Calculated properties

When a surface Ga atom (bonded to 4 O, and to N of the adsorbate; 1.1 Å below the adsorbate-free surface's top heavy atom) beside the adsorbed product of the step O-In(NMe2)2* + H2O → O-In(NMe2)(OH)* + HNMe2 (earlier: In(NMe2)3 monomer binds at O-H and loses NMe2 as HNMe2) on amorphous InGaZnO4 bearing 6.9 OH groups per square nanometer (adsorbed at an areal density of 0.86/nm²) is calculated with r²SCAN+rVV10 (remark: one small patch, and a learned potential made the glass; the surface is metastable, as it has a lower form; the product may have lower forms), the Ga-O bond length (min) is 1.86 Å, the largest bond length d(Ga–O) is 2.03 Å and the gallium–nitrogen bond distance to the adsorbate is 2.01 Å.